Computed values

Compound, Symmetry, Case, Method, Remark, Result
Mg₂CaS₃, "C2/m, #12", -, DFT-PBEsol, doubtful, electron effective mass m* 0.44 m₀
Cr₂MoTiN₄, "Pmm2, #25", external pressure of 4.5 GPa, DFT-HSE06, -, total magnetic moment per atom 0.71 μ_B/atom